Simulation summary

revTPSS run on ferroelectric LiTaO3 in R3c, Rh substituting for Ta, 1 in 8 (remark: doubtful: it includes the strain energy of another functional's geometry) finished: substitutional energy = 9.14 eV
rMS-RPBEl run on ThSi2-type yttrium disilicide, Sr replacing Y, substituted fraction x = 1/10 finished: mean density of states in a window of roughly ±0.4 eV centred on EF = 0.416 states/eV per atom
GGA-PBEsol run on AlGaLi₂Se₂Te₂ in P1 finished: conduction-band effective mass = 0.28 m0
r²SCAN run on BeGeP₄SnZn in I-4 finished: K0 = 82 GPa
HSE run on CdHgTe2 in P3m1, (11-20) surface, 9.2 Å film finished: CBM depth below vacuum = 3.83 eV
GGA-PBEsol run on Ge₃Sn in Imm2 finished: calculated band gap Eg = 0.00 eV
HISS run on AlB2 in P6/mmm finished: mean density of states in a window of roughly ±0.2 eV centred on EF = 0.105 states/eV per atom
r²SCAN run on Cu₄MgTi in F-43m finished: lattice constant a = 6.875 Å